First-principles data

At the LAK on r2SCAN geometries level, AlN (P63mc) at a doping level of 1.3×10²¹ cm⁻³ (2.78% substitution of Al by Ge) (periodic neutral impurities, r2SCAN lattice of the undoped host, spin-orbit coupling neglected) (remark: not checked against measurements) shows a computed mean energy of the minority-spin Ge s level in the gap (above the valence band edge) of 5.16 eV, a computed bottom of the minority-spin Ge s level in the gap (above the valence band edge) of 4.83 eV, a computed top of the minority-spin Ge s level in the gap (above the valence band edge) of 5.29 eV, a filling of the minority-spin Ge s level in the gap of 0.0 % and a share on Ge of the minority-spin Ge s level in the gap of 34 %. According to r2SCAN+rVV10, a bilayer of GaSe-type GaInSe2 (Se-Ga-In-Se from the bottom) on SnSe2 with its upper layer shifted 7/12 of the cell's long diagonal from AbC CaaC stacking (labels start at the bottom plane, anions in upper case, common lattice imposed by strain, AbC AbbA falls at 1/3) (remark: not checked against measurements) has an energy relative to AbC AbbA stacking of 11.68 meV per unit cell, an interlayer gap Δz between the interfacial atomic planes of 3.268 Å and a change in electrostatic potential from the bottom vacuum to the top vacuum of -204.7 mV. At the r2SCAN on HSE06 geometries level, the tin–vacancy complex (Sn_Ga–V_As) in zinc-blende gallium arsenide (charge +1, spin 1/2, about Cs symmetry, nucleus: As with 3 Ga at 2.44 to 2.46 Å and 1 Sn at 2.73 Å, 5.99 Å from the atom with the most spin) (remark: this charge is never the stable one; the isotropic part lacks core polarization; in a test radical the isotropic part was over 25% off the all-electron value) shows a ⁷⁵As isotropic hyperfine coupling constant a_iso of 259 MHz and a b(⁷⁵As) (anisotropic hf term, A∥ = a + 2b) of 25.6 MHz. At the transition-state theory on HSE06-D3(BJ)//r2SCAN+rVV10 level, the etch step (*O)2SiF2 + HF(g) → (*O)SiF3 + *OH (HF breaking the Si-O back bond; once the site has reacted with 1 HF) on amorphous SiO₂ with a free OH density of 1.4 nm⁻² (1.45 nm² slab cell, reaction at the Si with starting bonds of 1.58 and 1.58 Å to F and 1.59 and 1.61 Å to O, of which the 1.59 Å one is cleaved) (remark: r2SCAN+rVV10 missed its lab check on barriers; one patch of a glass that a learned potential made; one site of one small amorphous model; the surface is metastable, as it has a lower form) shows a log10 of the reaction rate per free site in s⁻¹ from the gas phase at 1 Torr and 25 °C of -7.6, a log10 of the reaction rate per free site in s⁻¹ from the gas phase at 1 Torr and 250 °C of -3.4, a log10 of the reaction rate per free site in s⁻¹ from the gas phase at 1 Torr and 600 °C of -1.1, a log10(k/s⁻¹) for barrier crossing from the adsorbed state at 25 °C of -4.3, a log10(k/s⁻¹) for barrier crossing from the adsorbed state at 250 °C of 2.8 and a log10(k/s⁻¹) for barrier crossing from the adsorbed state at 600 °C of 6.5. According to r2SCAN, Pt on Mo's site in Mo3Si (Pm-3n) has a Pt Bader charge of -1.13 e, a Pt magnetic moment of 0 μ_B, a relaxation volume of 1.2 Å³, a d_min(Pt-Mo) of 2.53 Å and a d_min(Pt-Si) of 2.73 Å. At the r2SCAN level, Mo_Si at the C core of the vacancy-type Frank partial in silicon carbide (P6₃mc, hexagonal) (4H polytype, b = 1/4[0001], u = ⟨11-20⟩, stacking-fault plane (0001), lowest-energy core model found, linear defect density 1 per 12.3 Å) shows a nearest-neighbour distance of Mo in the bulk, charge state 0 of 2.03 Å, a net charge on the molybdenum atom from Löwdin population analysis, for the bulk defect with total charge 0 of 0.96 e, a Hirshfeld moment on the Mo atom in the bulk crystal (q = 0) of 1.46 μ_B and a defect-induced volume change upon relaxation in the bulk, charge 0 of 7.7 Å³. According to transition-state theory on ωB97M-V//r2SCAN+rVV10, the ligand transfer F* + TiCl4 → Cl* + TiFCl3, which hands Cl to a top Hf atom (originally bonded to 5 F and 3 O; already with 2 Cl in place of as many F; already 2.8 Å from its original site) on fluorinated m-HfO₂(1̄11) with 18.3 F/nm² (1.31 nm² supercell) (remark: r2SCAN+rVV10 missed its lab check on barriers; a higher saddle may lie on the way; a ligand has nearly transferred in the adsorbed state; a lower path may exist; the barrier may be largely the molecule's release from another site; the starting surface has a lower form; the surface is metastable, as it has a lower form) has a log10(k/s⁻¹) from the adsorbed state at 150 °C of -6.8, a log10(k/s⁻¹) from the adsorbed state at 250 °C of -3.2 and a log10(k/s⁻¹) from the adsorbed state at 350 °C of -0.7. According to r2SCAN, one bromine atom introduced into the amorphous WSi₂ structure (averaged over cells) (remark: not checked against measurements; leaves out a cell with no converged saddle; a learned potential made the glass) has a zero-point correction to the activation energy of permeation from Br₂ gas of 0.02 eV. At the RPBE//r2SCAN+rVV10 level, the reaction 1/2 F2(g) → F(surface) on F-adsorbed Au(111) (θ = 1.1 F/nm², initially adsorbate-free surface) (0.87 nm² supercell) (remark: r2SCAN+rVV10 missed its lab check) shows a cumulative average reaction energy up to this coverage, starting from zero of -1.37 eV. According to RPBE//rev-vdW-DF2, the reaction Ni(tmeda)(C2H5)Cl* → Ni(tmeda)Cl* + C2H5* on Al-terminated Ni2Al3(10-11) (tmeda: tetramethylethylenediamine) (remark: a bond is so stretched that an adsorbate may be little more than its pieces; a pose with a barely broken bond is lower) has an activation energy from the adsorbed reactant of 0.31 eV. According to r2SCAN ΔSCF, a Ti atom (bonded to 1 C at 2.12 Å, 1 Cl at 2.43 Å, 4 Al at 2.64 to 3.09 Å and 1 Hf at 3.24 Å; bonded to the added Cl; in the electrode's outer plane) at Cl on O's site (2.2 Å into the monoclinic HfO2(001) from the electrode's outer plane) in a stack of monoclinic HfO2(001) between Ti3AlC(001) electrodes (remark: atoms' shifts narrowly missed their lab check; one small model of the interface; the stack's own moments are left out) has an E_B(Ti 2p, with defect) − E_B(Ti 2p, same atom without defect) of -0.45 eV. According to DD-r2SCAN, a vacancy of N next to interstitial H in β-Si3N4 (P63/m) (on the N site with 3 Si neighbours at a mean 1.73 Å, net spin 0 μB at charge +2 and 1 μB at charge +1) (remark: one charge is never the lowest (negative U)) has a mass-weighted atomic displacement between the relaxed +2 and +1 charge states of 3.32 amu^½ Å and a ΔR_max between charge states +2 and +1 of 0.52 Å. According to harmonic transition-state theory on rev-vdW-DF2, the dissociation of adsorbed MoOF₄ into adsorbed MoOF₃ and F on CH₃-precovered Mo(110) (7.1 CH₃ per nm²) (supercell area of 1.12 nm²) (remark: this method missed its lab check on clean surfaces' barriers; the layer rearranges into a higher form than its reference, and a lower one may exist; the barrier may be too high, as the path starts above the reactants' lowest state; may be too fast, as any rise to the separated fragments isn't counted) has a log10 of the forward rate constant in s⁻¹ at 200 °C of 8.2, a log10 of the forward rate constant in s⁻¹ at 300 °C of 9.0 and a log10 of the forward rate constant in s⁻¹ at 400 °C of 9.6. According to PBEsol, the B step (close-packed, with a triangular microfacet) on the Ti-ended (111) surface of TiN (Fm-3m) (unreconstructed, one layer high, from the vicinal (221) surface with terraces 8.6 Å wide, lowest-energy edge termination in PBEsol at midway chemical potentials, whose least coordinated atom is Ti with 3 neighbours, with 0.67 more N atoms per period than the crystal and its terraces would have, mean over the Ti atoms with 3 neighbours within 2.53 Å) has an outward displacement from the bulk position normal to the vicinal surface of -0.13 Å, an average relative bond-length change Δd/d_bulk of -5.2 % and an ε_d − E_F (occupied states only) of -2.68 eV. At the r2SCAN ΔSCF level, an O atom (neighbours Zn at 1.94 Å (which has 4 O), Ga at 1.95 Å (4 O), Zn at 1.99 Å (4 O), Zn at 2.06 Å (5 O); 3.65 Å from the defect) at interstitial H (charge -1; as H on metal; nearest metals Zn at 1.7 Å, Ga at 1.7 Å, Ga at 2.7 Å, Zn at 2.8 Å and Zn at 3.1 Å) in gallium zinc oxide (amorphous, 1 Ga per 2 Zn) (remark: not checked against measurements; a learned potential made the glass; usually not the lowest form at this charge; without the cell's charged background, about 0.2 eV higher per unit of positive charge) shows a XPS chemical shift ΔE_b of the O 1s level relative to its mean in the defect-free film of -0.34 eV. According to RPBE//rev-vdW-DF2, the reaction SiHN(C(CH3)(NCH3))(CH3)* → Me-amd* + SiH* on Ni/Si-terminated NiSi(010) (axes b < a < c) (Me-amd: N,N'-dimethylacetamidinate) (remark: not checked against measurements) has a reaction energy relative to isolated adsorbed species, without coadsorbate interactions of -0.96 eV. According to r2SCAN+rVV10, Ta at the Mo(110)/bilayer graphene coincidence interface (most open Mo site substituted, 1 solute/1.12 nm², supercell of 16:22 surface cells, relative rotation 6.2°, strain in graphene -0.1% and -2.6%) (remark: not checked against measurements; an idealized interface, with no sites tried inside the graphene) has an E_seg relative to a substitutional site in bulk Mo (negative if bound) of -0.12 eV. According to RPBE//r2SCAN+rVV10, the etch step *Al + *NH2 + HCl(g) → *Al-Cl + NH3(g) (HCl turning NH2 into NH3; once the site has reacted with 1 HCl) on AlN(101̄0) surface with one NH₂ on every surface Al atom and one H on every surface N atom (cell area 0.93 nm²) (remark: not checked against measurements; a better way to the gas may need less; includes a rearrangement after desorption; includes the relief of any strain from the step before) has a desorption energy E_des of the volatile product of -2.69 eV. According to r2SCAN+rVV10, the reaction Si-C + HCl → Si-Cl + H-C of one molecule with one Si-C bond in amorphous silicon oxycarbide with 9% C and no H (modelled as Si42C10O64) (at one 1.89 Å bond picked as typical, with the attacked Si bonded to 2 O and 2 C, and the leaving C to 4 Si at angles of 82°, 112° and 120° to the bond) (remark: not checked against measurements; the glass is a bond-switching model) has a ΔE(free molecule + empty glass → pre-reaction complex) of -0.44 eV. At the r2SCAN+rVV10 level, bare ZrO₂(001) (monoclinic, rearranged, 0.9 HCl adsorbed per nm²) (1.07 nm² supercell) shows a valence band maximum of the slab's upper half relative to vacuum of -7.78 eV and a conduction band minimum of the slab's upper half relative to vacuum of -3.23 eV. At the r2SCAN level, an O atom (bonded to 3 Ga; 2.33 Å from the defect) at interstitial H (charge -1; as H on metal; nearest metals Ga at 1.8 Å, In at 1.9 Å, Ga at 2.2 Å, Ga at 3.2 Å and Ga at 3.3 Å) in amorphous mixed oxide of indium, gallium and zinc in the atomic proportions 1:4:1 (remark: such values missed their lab check; a learned potential made the glass; usually not the lowest form at this charge; includes a lasting rearrangement of the glass) shows a ¹⁷O C_Q of 5.57 MHz and an asymmetry parameter η of the electric field gradient tensor of 0.61. At the HISS level, Co on Ti's site in rutile TiO2 (P42/mnm) (net spin 4 μB at charge -1 and 3 μB at charge -2) (remark: the spin is unsure; depends on the cell's size; such values missed their lab check) shows a PL FWHM (0 K, electron capture, initial charge -1) of 0.61 eV. At the ωB97M-V/SMD//B3LYP-D4 with no outer waters level, the [Fe(C₃H₄N₂)₂(OH)(H₂O)₃]2+ cation in aqueous media (octahedral, sextet, ligand bound by 2 ring N, protonated at ring N ×2; ligand, in any protonation state: pyrazole) shows a Fe–N(ring) Wiberg bond index of 0.29, a Fe–OH Wiberg bond index of 0.65, a minimum iron–water Wiberg bond index of 0.16 and a maximum iron–water bond order (Wiberg) of 0.19. According to RPBE on rescaled r2SCAN geometries, the Al-S pair (Al on Ru's site and S on Ru's site) in Ru (P63/mmc) (96-site supercell) (remark: not checked against measurements; the interaction reaches far, so further shells and periodic images may matter; only an order of magnitude, with no vibrational entropy) has an equilibrium log₁₀[c_pair/(c_1 c_2)] in dilute solution at 100 °C (c_1 and c_2 for unpaired atoms, all concentrations per host atom) of 4.6 and an equilibrium log₁₀[c_pair/(c_1 c_2)] in dilute solution at 400 °C (c_1 and c_2 for unpaired atoms, all concentrations per host atom) of 2.8.